{"compound": "LiLa2NbO6", "space_group": "P21/c", "method": "an optimally tuned hybrid (PBE-based)", "SR exact-exchange weight from optimal tuning [%]": 22.2, "Wannier spread Ω of the orbital used for tuning [Å²]": 1.45}
{"compound": "cubic TlLiCs₂F₆", "space_group": "Fm3̄m, no. 225", "method": "r2SCAN meta-GGA", "static relative permittivity": 11.7}